Within DFT (r2SCAN), the (100) surface of Ti3O3N2 in Cmcm, orthorhombic is found to have an E_surf of 1.06 J/m².
Hf5BN4 in I4/m, tetragonal was studied in DFT (r2SCAN), where its net magnetic moment μ equals 0.00 μ_B/atom.
AgZnGaTe3 in Cm, monoclinic was studied in Boltzmann equation in r2SCAN, where its r2SCAN BTE coherent share of κ_lat at 300 K equals 2.10 %, its lattice thermal conductivity anisotropy ratio κ_max/κ_min at 300 K (BTE, r2SCAN) equals 1.30, its lowest principal lattice thermal conductivity at 300 K from the phonon Boltzmann equation with r2SCAN force constants equals 2.68 W/(m K), its mean relative spectral width of the phonon modes at 300 K from Boltzmann transport theory at the r²SCAN level equals 2.08 % and its isotropic average of the lattice thermal conductivity at 300 K at the r2SCAN level equals 3 W/(m K).
Within Boltzmann equation in r2SCAN+U, RaCuZnF7 in P2_1/c, monoclinic (remark: without scattering by spins) is found to have a κ_lat anisotropy ratio (max/min) at 300 K from BTE calculations using r2SCAN with a Hubbard U correction of 1.14, a lattice thermal conductivity along the least conductive direction at 300 K (BTE, r2SCAN+U) of 1.74 W/(m K) and a r2SCAN+U direction-averaged lattice thermal conductivity κ_L at 300 K of 1.84 W/(m K).
ScInTe3 in C2/m, monoclinic was studied in DFT (r2SCAN), where its net magnetic moment μ equals 0.00 μ_B/atom.
ordered Hf0.25Ti0.75N in Pm-3m, cubic was studied in r2SCAN, from the Fermi surface, where its average plasma frequency ω_p equals 7.35 eV.
Within hybrid DFT (HSE06), La2ReO5 in I4/m, tetragonal (temperature: 300) is found to have a lattice part of the thermal conductivity parallel to c at 300 K (Boltzmann transport theory, HSE06 hybrid DFT) of 5.48 W/(m K).
Within DFT (r2SCAN), PaRu2 in Cmmm, orthorhombic is found to have an E_f of -0.44 eV/atom.